Calculated properties

Q: What does LDA give for Co3AlNi2 (P3m1)?
A: The net moment is 0.9 μB/atom.